DFT results

Within DFT (PBEsol), the NbMoAl6(0 1 0) surface (C2/m, monoclinic) (slab thickness = 5.8 Å) is found to have a density of states within about 0.2 eV of the Fermi energy of 0.365 states/eV per atom and a maximum spin magnetic moment on a single atom of 0.000 μ_B.

Within vdW-DF-C09, MgCdHg3O5 (Cm, monoclinic) (remark: doubtful: it includes the strain energy of another functional's geometry) is found to have an E_mix (ref. MgCd4O5 and MgHg4O5, both I4/m) of -6.815 meV per atom.

The (110) surface of Ti3Ir (Fm-3m) (11.0 Å film) was studied in r2SCAN+SOC, where its density of states within about 0.2 eV of the Fermi energy equals 1.561 states/eV per atom.

A neutral He interstitial in Mg14InBi (P-6m2) (48-atom cell) was studied in r2SCAN+SOC, where its density of states within about 0.4 eV of the Fermi energy equals 0.379 states/eV per atom.

Within MS-PBEl, the HfTaAg(0 0 1) surface (P4/nmm, tetragonal) (slab thickness = 9.6 Å) is found to have a density of states within about 0.2 eV of the Fermi energy of 1.257 states/eV per atom.

TaPt (Pmma, orthorhombic) was studied in r2SCAN+D3(BJ), where its calculated band gap equals 0.00 eV. In the lab, TaPt (phase not stated) shows a band gap of 0 eV (a metal, no gap).

The (110) surface of orthorhombic PtSi (Pnma) (7.6 Å film) was studied in WC, where its workfunction equals 4.74 eV. As measured, PtSi (Pnma) has a work function of 4.97 eV.

Within DFT (PBEsol), Pb substituting for Al in zinc-blende AlAs (F-43m) (1 in 27) (remark: doubtful) is found to have a substitution energy of 2.02 eV.

A neutral missing titanium atom (VTi) in Ti2RuPt5 (Pbam, orthorhombic) (32-atom simulation cell) was studied in OFR2, where its density of states within about 0.4 eV of the Fermi energy equals 0.649 states/eV per atom.

Within DFT-LDA, a neutral Y vacancy in YZn6Ga2 (P4/mmm) (36-atom cell, from the pure elements) (remark: doubtful: it includes the strain energy of another functional's geometry) is found to have an E_f of 3.37 eV.

the Ti3Se(1 1 0) surface (I-4, tetragonal) (slab thickness = 14.2 Å) was studied in DFT (PBEsol), where its workfunction equals 3.28 eV.

Within r2SCAN meta-GGA, Ca2Rh4AlSi3 (P-4m2, tetragonal) is found to have a density of states within about 0.4 eV of the Fermi energy of 0.402 states/eV per atom.

Within DFT (PBEsol), the Mg6Pt2Ag(10-10) surface (P-3m1, trigonal) (slab thickness = 8.0 Å) is found to have a calculated band gap of 0.00 eV.

Within r2SCAN+D3(BJ)-ATM, a neutral missing calcium atom (VCa) in CaAuBi (Cmc21, orthorhombic) (24-atom simulation cell) (remark: doubtful: the average over energy may be far from the value at the Fermi level itself, and can even change the other way) is found to have a density of states within about 0.4 eV of the Fermi energy of 0.235 states/eV per atom.

A neutral lanthanum-on-rhodium antisite defect (LaRh) in La2RhSi3 (P6/mmm, hexagonal) (24-atom simulation cell) was studied in r2SCAN meta-GGA, where its average outward breathing displacement of the defect's nearest neighbours equals 0.120 Å and its maximum atomic displacement in the host lattice equals 0.322 Å.

Tin-site nickel (NiSn) in L12 Pt3Sn (substitution level 1/8) was studied in r2SCAN+rVV10, where its substitution energy equals 1.71 eV.

The (010) surface of ZrPdGe (P21/m) (5.9 Å film) was studied in r2SCAN+SOC, where its density of states within about 0.2 eV of the Fermi energy equals 0.574 states/eV per atom.

Within HSE06 hybrid DFT, the (110) surface of InAlSe2 (P-1) (14.1 Å film) is found to have a CBM depth below vacuum of 3.78 eV.

WMo9Ge6 (C2, monoclinic) was studied in DFT (PBEsol), where its density of states within about 0.4 eV of the Fermi energy equals 0.682 states/eV per atom.

A neutral missing oxygen atom (VO) in Lu2O2S (P-3m1, trigonal) (30 atoms per supercell, pure elements as reference) was studied in DFT (PBEsol), where its E_f equals 6.34 eV.

TiCu3S4 (P-43m, cubic) was studied in DFT (PBEsol), where its density of states within about 0.4 eV of the Fermi energy equals 0.695 states/eV per atom.

Within PBEsol+DMFT, platinum-site gallium (GaPt) (next to 2 Mo, 6 Ni and 4 Pt) in MoPt6Ni5 (Cmmm, orthorhombic) (substitution level 1/18) is found to have a max. long-lived d moment (PM state) of 0.343 μ_B and an instantaneous d-shell moment (maximum over sites) of 1.781 μ_B.

Within HSE06 hybrid DFT, TbSeO3Cl (Pnma) is found to have a magnetization M of 1.00 μB/atom.

Tantalum-site scandium (ScTa) (12-fold site) in Ta3B2 (P4/mbm, tetragonal) (substitution level 1/18) was studied in r2SCAN meta-GGA, where its a-axis lattice constant equals 6.197 Å, its c-axis lattice parameter equals 3.297 Å, its average distance from the dopant site to its 12 nearest neighbors equals 2.737 Å and its relative change in volume per atom equals 0.471 %.

A neutral aluminum-on-nickel antisite defect (AlNi) (next to 8 Al, 1 Ni and 5 Rh) in RhNiAl2 (P4/mmm, tetragonal) (24-atom simulation cell) was studied in HSE03 (remark: doubtful: the average over energy may be far from the value at the Fermi level itself, and can even change the other way), where its density of states within about 0.4 eV of the Fermi energy equals 0.387 states/eV per atom.

A sheet of TiSn3S7Se (Pm) (2 layers) was studied in HSE06+D3, where its calculated band gap equals 0.95 eV.

A sheet of Hf2TiS5Se was studied in LAK, where its ionization potential equals 6.44 eV.

CsClF2 (C2/m, monoclinic) was studied in TPSS, where its calculated lowest direct band-gap energy E_dir equals 4.088 eV.

TiWCu (P4/nmm, tetragonal) was studied in DFT (PBEsol), where its K_0 equals 198 GPa.

Within SCAN, HfTiSi2O8 (Imm2, orthorhombic) is found to have a ΔH_f of -3.16 eV per atom.

Within r2SCAN+SOC, tin-site bismuth (BiSn) in HfRh6Sn (P4/mmm, tetragonal) (substitution level 1/4) is found to have a density of states within about 0.4 eV of the Fermi energy of 0.795 states/eV per atom.

Within DFT (PBEsol), the Mn4Co3Ni(1 0 0) surface (I4/mmm, tetragonal) (slab thickness = 8.0 Å) is found to have a magnetization M of 1.97 μB/atom.